## Mo₂TaTi (Fm3̄m)
r2SCAN+SOC results
density of states within about 0.2 eV of the Fermi level: 1.181 states/eV per atom
mean Fermi velocity: 4.903 10⁵ m/s

## Al₄Cu (I4/m)
PBE+D2 results
density of states within about 0.2 eV of the Fermi level: 0.352 states/eV per atom

## MoHfCN (P3m1)
PBEsol results
density of states within about 0.2 eV of the Fermi level: 0.357 states/eV per atom
mean Fermi velocity: 3.590 10⁵ m/s
shear modulus (Hill average): 178.1 GPa
Young's modulus (Hill average): 445.4 GPa
elastic constant C11: 523.2 GPa
elastic constant C12: 198.7 GPa

## SnAuLi₂ (F4̄3m)
TPSS results
density of states within about 0.2 eV of the Fermi level: 0.254 states/eV per atom
mean Fermi velocity: 10.61 10⁵ m/s

## rock-salt LaSe (Fm-3m)
PBEsol results
density of states within about 0.2 eV of the Fermi level: 0.607 states/eV per atom
mean Fermi velocity: 6.720 10⁵ m/s
shear modulus (Hill average): 34.94 GPa
Young's modulus (Hill average): 91.15 GPa
elastic constant C11: 195.3 GPa
elastic constant C12: 18.86 GPa

## B2 TiRu (Pm3̄m)
AM05 results
density of states within about 0.2 eV of the Fermi level: 0.252 states/eV per atom
mean Fermi velocity: 7.373 10⁵ m/s

## fluorite-type In₂Au
PBEsol results
density of states within about 0.2 eV of the Fermi level: 0.342 states/eV per atom
mean Fermi velocity: 11.59 10⁵ m/s
Drude plasma energy (mean over directions): 7.382 eV
resistivity times mean free path, ρλ (mean over directions): 11.17 10⁻¹⁶ Ω m²

## Al₃CuPt (P3m1), same cell size and shape as CoCuAl₃
PBEsol results
density of states within about 0.2 eV of the Fermi level: 0.197 states/eV per atom
Drude plasma energy (mean over directions): 5.663 eV
Drude plasma energy (in the basal plane): 5.931 eV
Drude plasma energy (along c): 5.085 eV
resistivity times mean free path, ρλ (mean over directions): 14.58 10⁻¹⁶ Ω m²
resistivity times mean free path, ρλ (in the basal plane): 13.41 10⁻¹⁶ Ω m²

## C15 Al₂Lu
PBEsol results
density of states within about 0.2 eV of the Fermi level: 0.618 states/eV per atom
shear modulus (Hill average): 67.42 GPa
Young's modulus (Hill average): 161.3 GPa
elastic constant C11: 189.7 GPa
elastic constant C12: 38.10 GPa
elastic constant C44: 62.34 GPa

## GaRuLa (P4/nmm), same cell size and shape as LaRuSi
PW91 results
density of states within about 0.2 eV of the Fermi level: 0.860 states/eV per atom

## B2 ScAg (Pm-3m)
revPBE results
density of states within about 0.2 eV of the Fermi level: 0.851 states/eV per atom
mean Fermi velocity: 4.366 10⁵ m/s
Drude plasma energy (mean over directions): 4.979 eV
resistivity times mean free path, ρλ (mean over directions): 10.35 10⁻¹⁶ Ω m²

## monteponite (CdO), +0.75% equibiaxial strain in (111)
LDA results
remark: doubtful
density of states within about 0.2 eV of the Fermi level: 0.046 states/eV per atom

## alpha-Sn, +1.6% (110) biaxial strain, out-of-plane dimension fixed
r2SCAN results
density of states within about 0.2 eV of the Fermi level: 0.043 states/eV per atom
energy relative to the unstrained cell: 5.645 meV/atom
mean in-plane stress, positive in tension: 1.531 GPa

## GaPt (P2₁3), same cell size and shape as PtAl
r2SCAN results
density of states within about 0.2 eV of the Fermi level: 0.191 states/eV per atom

## CaF2-type CoSi₂
r2SCAN results
density of states within about 0.2 eV of the Fermi level: 0.321 states/eV per atom
mean Fermi velocity: 7.895 10⁵ m/s

## B19 PtTi (Pmma), same cell size and shape as MoPt
PBE results
density of states within about 0.2 eV of the Fermi level: 1.019 states/eV per atom
mean Fermi velocity: 3.230 10⁵ m/s